- Pd_4/ZnO(10-10) (wurtzite, bare surface), no reaction with the surface: r²SCAN+rVV10 (remark: this method missed its lab check; the flat form isn't level) energy of the heaped or upright form relative to the flat-lying form -0.29 eV
- initially bare Nb(110), after adsorbing 13.0 F per nm², 0.92 nm² cell: RPBE//r²SCAN+rVV10 (remark: r2SCAN+rVV10 missed its lab check on level shifts) E_vac − EF 4.74 eV, Φ(modified) − Φ(unmodified) 0.36 eV
- SiH2I2* scission to SiHI2* + H* on Si-terminated PtSi (011) (axis convention b < a < c) precovered by 5.1 F nm⁻², 1.58 nm² surface supercell: optB88-vdW//rev-vdW-DF2 (remark: the same calculation in rev-vdW-DF2 missed its lab check on clean surfaces' barriers) reverse activation energy relative to the separately adsorbed products 0.50 eV
- α-quartz SiO2(10-10) with 7.6 vicinal silanols per nm², band of the symmetric C-H stretch of CH3 bonded to Si (3 modes per cell) at the reacting site after the step O-H* + SiMe3(NMe2) → O-SiMe3* + HNMe2, 1.3 nm² cell: DFT (PBEsol) (remark: the product may have lower forms) avg. bond length (stretching bonds) 1.104 Å
- the third transition state in the aqueous cleavage of the Si-Ge bond of SiH2(GeH3)-GeH3 (a cluster model of SiGe) by OH⁻, no further explicit waters, etchant at 1 mol/L, associative path; at this point: H transfer: ωB97M-V/SMD//B3LYP-D4 IAO charge on the central Si atom 0.91 e, charge of the departing Ge atom in the intrinsic atomic orbital basis -0.05 e
- amorphous In-Zn-O with In:Zn = 1:3, O atom (bonded to 1 In and 3 Zn; 3.71 Å from the defect) at an O vacancy with one H 2.1 Å away (charge -1; as H on metal; the missing O was bonded to 2 In and 2 Zn; the metals nearest to the vacant site are Zn at 1.7 Å, In at 2.0 Å, Zn at 2.3 Å, In at 2.6 Å and Zn at 2.6 Å): r2SCAN meta-GGA (remark: such values missed their lab check; a learned potential made the glass; it may ionize in a larger cell; metals trap two of the electrons, and in HSE06 such forms are almost never as stable as charge +1) ¹⁷O quadrupolar coupling constant C_Q -2.94 MHz, electric field gradient asymmetry parameter 0.35
- bare C54-phase TiSi2(001), surface Si atom (bonded to 3 Si and 4 Ti, and to C of the adsorbate; level with the adsorbate-free surface's top heavy atom) beside intact adsorbed HCHO, coverage 0.64 × 10¹⁴ cm⁻²: RPBE ΔSCF on r²SCAN+rVV10 geometries (remark: its lab check passed, but had no case like this; the thin slab distorts; the surface is metastable, as it has a lower form) Si 2p3/2 core-level binding energy (CLBE, Fermi-level reference, aligned to one measured peak) 99.37 eV, XPS chemical shift of Si 2p3/2 from the substrate component 0.29 eV
- NbN [Fm-3m, No. 225], (110) biaxial tension, equal in-plane strains, zero out-of-plane normal stress: r2SCAN meta-GGA (remark: not checked against measurements; in r2SCAN the structure is unstable, or nearly so, even before it's strained; earlier instabilities weren't tested) ideal biaxial strength (first maximum of the true stress) 58.5 GPa, engineering strain at the ideal biaxial strength 26 %, ideal strength normalized by the biaxial modulus 0.123
- one In atom on free-standing pristine monolayer h-BN, at 4% biaxial tension, at the transition state for passing through: r²SCAN+rVV10 E_def of the sheet 11.76 eV
- bare amorphous HfO2, C atom (in C5H7O2; bonded to H and 2 C) of reacted acetylacetone (enol) (split into C5H7O2 (on Hf) and H (on O)), coverage 0.84 per nm²: PBEsol ΔSCF on r²SCAN+rVV10 geometries (remark: its lab check passed, but had no case like this; one small patch, and a learned potential made the glass; other products may be lower) binding energy Eb of the carbon 1s level with respect to the vacuum level of the surface without adsorbates (calibrated to one measured line) 290.37 eV
- HfZrO4 [P-1], interstitial Pd, an ordered alloy: DD-RSH-CAM (remark: a lower state may be missing; less sure for a partly filled d or f shell; this method missed its lab check) ε(+3/+2) − Ev 0.79 eV, Ec − ε(+3/+2) 5.73 eV, ε(+2/+1) − Ev 3.58 eV, Ec − ε(+2/+1) 2.94 eV, ε(+1/0) − Ev 4.03 eV, Ec − ε(+1/0) 2.49 eV
- gaseous InI3, name: indium triiodide: binary-encounter-Bethe (BEB) theory on Hartree-Fock orbitals with an ωB97M-V threshold (remark: not checked against measurements) total cross section for ionization by electron impact at 10 eV 0.153 Å², total cross section for ionization by electron impact at 12 eV 1.98 Å²